Calculated properties

[HSE06] Mo3AlGa2Sb3 (space group Fmm2), -2.4% equibiaxial strain in (100): calculated energy gap = 0.00 eV
[PBEsol] ScTiW4 (space group F-43m): electrical resistivity at 300 K = 16.4 micro-ohm cm
[HISS] Cd5SSeTe3 (space group R3m): me* = 0.14 m_0
[r²SCAN] NaCl-type hafnium(IV) carbide, uniaxial [110] strain of +0.5% (remark: without LO-TO splitting): highest optical phonon frequency at Γ = 424 cm⁻¹
[PET-MAD-S 1.6 (machine-learned potential)] Zr3C2 (space group C2/m): lowest zone-centre optic mode frequency (negative when imaginary) = 158.2 cm⁻¹
[r²SCAN] Cu2GeSeTe2 (space group Cmc21): a = 12.44 Å, unit-cell parameter b = 7.090 Å, c-axis length = 6.810 Å, D_calc = 5.903 g cm⁻³, mean distance to the closest neighbouring atom = 2.467 Å
[PBEsol] YScGa2N4 (space group C2/m): formation enthalpy = -0.98 eV/atom
[PBEsol] AuPt (space group P-6m2): lowest zone-centre optic mode frequency (negative when imaginary) = 112.7 cm⁻¹